DFT results

Formula, Space group, System, Theory, Remark, Result
SrGa6, "P4/mmm, No. 123", -, MACE-MPA-0 (machine-learned potential), -, volume 21.5 Å³/atom
Sn2ZnO3, "Pmmn, No. 59", "V_O× defect (next to 3 Sn and 1 Zn), 24-atom supercell, elemental reference states", rVV10, -, formation energy 3.48 eV
Y2CuSe, "R-3m, No. 166", -, HSE06 hybrid DFT, -, density of states within about 0.4 eV of the Fermi level 0.597 states/eV per atom
Pt4Si, "P4/nmm, No. 129", "(100) surface plane, film thickness 3.9 Å", DFT (PBEsol), -, work function 5.28 eV
NbRh5, "Cmmm, No. 65", -, r2SCAN meta-GGA, -, volume 14.3 Å³/atom
AgSn5, "Cmmm, No. 65", "(010) surface plane, film thickness 14.7 Å", DFT (PBEsol), -, work function 4.15 eV
In2AlAs2Sb, "I-4m2, No. 119", -, r2SCAN+SOC, -, electron effective mass 0.04 m_e
MgScAu2, "P6_3/mmc, No. 194", "Mg_Sc× defect, 32-atom supercell, elemental reference states", PET-OMAD-S (machine-learned potential), -, formation energy 0.88 eV
PdAuIn2, "P-3m1, No. 164", "(10-10) surface plane, film thickness 3.6 Å", HSE06 hybrid DFT, doubtful: it includes the strain energy of another functional's geometry, surface energy 0.75 J/m2
Fr2ScInCl6, "Fm-3m, No. 225", "(110) surface plane, film thickness 11.6 Å", HSE06 hybrid DFT, -, ionization potential 6.25 eV
BaMg2Zn2Ge2, "R-3m, No. 166", "Sb_Ge defect, 1 out of 8", DFT (PBEsol), doubtful, substitution energy -0.01 eV
Ta3B2, "P4/mbm, No. 127", "Sb_Ta defect (12-fold site), 1 out of 18", OFR2, -, density of states within about 0.4 eV of the Fermi level 0.286 states/eV per atom